Simulation summary

Ge₃Si [No. 187], [0001] axis strained uniaxially by +1% by r2SCAN → total energy per atom referenced to zero strain 1.130 meV/atom, longitudinal stress in uniaxial tension (+) or compression (−) 1.815 GPa
Ge3Si3N8 [C2], +3.6% uniaxial strain along [100] by PET-OMat-S (machine-learned potential) → total energy per atom referenced to zero strain 14.34 meV/atom, longitudinal stress in uniaxial tension (+) or compression (−) 11.96 GPa
SnZrPb₂O₆ [No. 25], uniaxial ε_[100] = +1.5%, ε_⊥ = 0 by SevenNet-0 (machine-learned potential) → total energy per atom referenced to zero strain 2.316 meV/atom, longitudinal stress in uniaxial tension (+) or compression (−) 3.295 GPa
Al₄GaAs₅ [No. 160], [0001] axis strained uniaxially by +1.2% by LDA → total energy per atom referenced to zero strain 1.355 meV/atom, longitudinal stress in uniaxial tension (+) or compression (−) 1.600 GPa
PtNiO₄, 2D sheet, biaxially strained in plane by +2% by PBE → total energy per atom referenced to zero strain 10.44 meV/atom, average in-plane stress σ_2D (+ tensile, − compressive) 3.123 N/m
Al₂NiTa [No. 119], uniaxial ε_[001] = -4.5%, ε_⊥ = 0 by MACE-MPA-0 (machine-learned potential) → total energy per atom referenced to zero strain 18.39 meV/atom, longitudinal stress in uniaxial tension (+) or compression (−) -9.099 GPa
ZrHf₂Se₆ [No. 164], (0001) plane strained biaxially by +1.6% by rev-vdW-DF2 → total energy per atom referenced to zero strain 5.471 meV/atom, average in-plane stress (tensile positive) 2.094 GPa
Ti₆CN₅ [No. 10], shear strain of +1.12% between the [010] and [100] directions by PET-MAD-S 1.6 (machine-learned potential) → total energy per atom referenced to zero strain 0.566 meV/atom, shearing stress (τ) 1.731 GPa